Computed values

| formula | space group | system | method | remark | work function [eV] | lab value |
|---|---|---|---|---|---|---|
| Hf2Zr3C2N3 | Immm, orthorhombic | (010) surface plane, 6.8-Å-thick slab | PBEsol | - | 2.74 | - |
| Cu2InAl3 | Fmm2, orthorhombic | (110) surface plane, 4.3-Å-thick slab | PBE | - | 4.23 | - |
| Ag2NiSn | Pmn2_1, orthorhombic | (100) surface plane, 9.1-Å-thick slab | PW91 | - | 4.53 | - |
| C54-TiSi2 | - | (001) surface plane, 10.6-Å-thick slab | MS2 | - | 3.71 | TiSi2 (Fddd): work function = 4 eV (approximate mid-value of reported values) |
| Nb2WMo2 | R-3m, rhombohedral | (0001) surface plane, 9.2-Å-thick slab | PBEsol | - | 4.00 | - |
| Zr2TiSe6 | C2/m, monoclinic | 2D sheet, N = 2 layers | LDA | - | 5.64 | - |
| Sb4SeTe5 | C2/m | (010) surface, 6.3 Å film | PBE+D3(BJ) | - | 4.66 | - |
| B2 CoFe | - | (110) surface plane, 10.0-Å-thick slab | revPBE | - | 4.42 | - |
| BaPb3 | R-3m, rhombohedral | (0001) surface plane, 14.2-Å-thick slab | r²SCAN | - | 3.14 | - |
| VSnS2Se2 | - | 2D sheet | PW91 | - | 5.75 | - |
| FeB-type TiSi | Pnma, orthorhombic | (001) surface plane, 10.0-Å-thick slab | PBEsol | - | 4.13 | - |
| Al6As2PSb3 | Cm, monoclinic | (010) surface plane, 6.2-Å-thick slab | PBE | doubtful | 5.11 | - |
| RuAl2 | P-3m1 | (10-10) surface, 19.8 Å film | PBEsol | - | 4.32 | - |
| LiGe | I41/amd | (001) surface, 22.9 Å film | PBE | - | 3.17 | - |
| IrPd | R-3m, rhombohedral | (11-20) surface plane, 9.5-Å-thick slab | r²SCAN | - | 4.91 | - |
| WMoSi4 | - | (100)-cut slab, thickness ≈ 8 Å, indexed as {001} in the underlying tetragonal cell, As substituted for the outermost Si | LDA | - | 4.90 | - |
| NiAs-type SnCu | - | (10-10) surface plane, 14.3-Å-thick slab | PBEsol | - | 4.36 | - |
| RuCoZnGe | F-43m, cubic | (110) surface plane, 4.1-Å-thick slab | PBEsol | - | 4.81 | - |
| NiPt | R-3m, rhombohedral | (11-20) surface plane, 9.4-Å-thick slab | LDA | - | 4.89 | - |
| PtNiGeSi | Pmn2_1, orthorhombic | (100) surface plane, 3.6-Å-thick slab | PBE | - | 4.81 | - |
| L12 LaSn3 | - | (111) surface plane, 13.7-Å-thick slab | PW91 | - | 3.68 | - |
| Ru2Pt | Immm, orthorhombic | (001) surface plane, 4.1-Å-thick slab | r²SCAN+D3(BJ)-ATM | - | 4.18 | - |
| MnS2 | Pa-3, cubic | (001) surface plane, 11.0-Å-thick slab | PBE | - | 4.88 | - |
| simple cubic Ge | - | (111) surface plane, 6.2-Å-thick slab | r²SCAN | doubtful: this method may have relaxed the cell to another structure than the given one | 4.49 | Ge (Fd-3m): work function = 4.8 eV (single crystal, (111) face, 300 K, cleaved surface, photoelectric) |